DFT results

open-framework silicon (Si24), under +3.38% shear between [010] and [001]
functional: LDA
remark: without LO-TO splitting
highest zone-center phonon frequency: 533 cm⁻¹
expt.: unstrained Si (Fd-3m): highest zone-centre phonon 520 cm⁻¹ (Raman scattering)

rhombohedral Cd2Hg2ZnS5 (space group No. 160)
functional: r2SCAN+D4
remark: without LO-TO splitting
highest zone-center phonon frequency: 328 cm⁻¹

rhombohedral calcium hexafluorosilicate (space group No. 148)
functional: r2SCAN+D3(BJ)-ATM
remark: without LO-TO splitting
highest zone-center phonon frequency: 720 cm⁻¹

Mo2CrMn3 (space group R-3m)
functional: r2SCAN
remark: without LO-TO splitting
highest zone-center phonon frequency: 334 cm⁻¹

AlInSi2S6 (space group Cm), +2.4% uniaxial strain along [100]
functional: MACE-MPA-0+D3(BJ) (machine-learned potential)
remark: without LO-TO splitting
highest zone-center phonon frequency: 503 cm⁻¹

BiF3 (space group Cmcm)
functional: PET-OMat-S+D3(BJ) (machine-learned potential)
remark: without LO-TO splitting
highest zone-center phonon frequency: 417 cm⁻¹

tetragonal Cs5CuO2Te (space group No. 123), pressure: 1.5 GPa
functional: r2SCAN+D3(BJ)-ATM
remark: without LO-TO splitting
highest zone-center phonon frequency: 639 cm⁻¹

tetragonal TaRhNiAu (space group No. 119)
functional: optB88-vdW
remark: without LO-TO splitting
highest zone-center phonon frequency: 201 cm⁻¹

rhombohedral Rb4LiH5 (space group No. 166)
functional: HSE06
remark: without LO-TO splitting
highest zone-center phonon frequency: 807 cm⁻¹

trigonal vanadium ditelluride (space group No. 164)
functional: HSE06+D3(BJ)
remark: without LO-TO splitting
highest zone-center phonon frequency: 269 cm⁻¹

rhombohedral In7N3Sb4 (space group No. 146), pressure: 4 GPa
functional: PET-OMAD-S (machine-learned potential)
remark: without LO-TO splitting
highest zone-center phonon frequency: 526 cm⁻¹

cubic YScAl4 (space group No. 216)
functional: LDA
remark: without LO-TO splitting
highest zone-center phonon frequency: 437 cm⁻¹

hexagonal Cr3N (space group No. 182), (0001)-plane biaxial strain: -3%
functional: PET-OMat-S (machine-learned potential)
remark: without LO-TO splitting
highest zone-center phonon frequency: 694 cm⁻¹

tetragonal ScNbMoGa (space group No. 99), (110)-plane biaxial strain: -0.5%
functional: PBEsol
remark: without LO-TO splitting
highest zone-center phonon frequency: 273 cm⁻¹

Sr3Zn3BiAs2H3 (space group R3)
functional: HSE06
remark: without LO-TO splitting
highest zone-center phonon frequency: 1224 cm⁻¹

Y2InGe (space group Amm2)
functional: SevenNet-0 (machine-learned potential)
remark: without LO-TO splitting
highest zone-center phonon frequency: 148 cm⁻¹

trigonal Ga4Al2PSb5 (space group No. 156)
functional: SevenNet-0 (machine-learned potential)
remark: without LO-TO splitting
highest zone-center phonon frequency: 319 cm⁻¹

pyroxene-type BiGaO3, +1.2% [001] uniaxial strain
functional: r2SCAN
remark: without LO-TO splitting
highest zone-center phonon frequency: 738 cm⁻¹

rhombohedral InSb3Se2Te4 (space group No. 160)
functional: rVV10
remark: without LO-TO splitting
highest zone-center phonon frequency: 169 cm⁻¹

Sr2GeSe4 (space group Ama2), -1.5% biaxial strain in the (001) plane
functional: PBEsol
remark: without LO-TO splitting
highest zone-center phonon frequency: 279 cm⁻¹

orthorhombic Sr2MnO3 (space group No. 71), -1% [010] uniaxial strain
functional: SevenNet-0 (machine-learned potential)
remark: without LO-TO splitting
highest zone-center phonon frequency: 463 cm⁻¹

trigonal W2TiSiC4 (space group No. 156), (0001)-plane biaxial strain: +1%
functional: PET-MAD-S 1.6 (machine-learned potential)
remark: without LO-TO splitting
highest zone-center phonon frequency: 765 cm⁻¹

InGa2AlSb4 (space group I-4), +3% uniaxial strain along [110]
functional: r2SCAN
remark: without LO-TO splitting
highest zone-center phonon frequency: 297 cm⁻¹

tetragonal NbRh2Zn (space group No. 139)
functional: r2SCAN
remark: without LO-TO splitting
highest zone-center phonon frequency: 215 cm⁻¹

trigonal MoBr6 (space group No. 162), pressure: 4.5 GPa
functional: PET-MAD-S 1.6+D3(BJ) (machine-learned potential)
remark: without LO-TO splitting
highest zone-center phonon frequency: 256 cm⁻¹

YZrIr2Al (space group I-4m2)
functional: PBEsol
remark: without LO-TO splitting
highest zone-center phonon frequency: 340 cm⁻¹

orthorhombic Ti4PtZn (space group No. 65)
functional: r2SCAN
remark: without LO-TO splitting
highest zone-center phonon frequency: 314 cm⁻¹

rhombohedral Al2PSb (space group No. 160)
functional: PBEsol
remark: without LO-TO splitting
highest zone-center phonon frequency: 413 cm⁻¹

tetragonal AuAlS2 (space group No. 122)
functional: r2SCAN
remark: without LO-TO splitting
highest zone-center phonon frequency: 445 cm⁻¹

Ta4ZnC2S (space group P-6m2)
functional: SevenNet-0 (machine-learned potential)
remark: without LO-TO splitting
highest zone-center phonon frequency: 511 cm⁻¹

monoclinic In2AlGaAs2Sb2 (space group No. 6), (001)-plane biaxial strain: +3%
functional: PET-OMAD-S (machine-learned potential)
remark: without LO-TO splitting
highest zone-center phonon frequency: 310 cm⁻¹

monoclinic Cd5ZnSeS3Te2 (space group No. 8), (010)-plane biaxial strain: -2%
functional: PBEsol
remark: without LO-TO splitting
highest zone-center phonon frequency: 303 cm⁻¹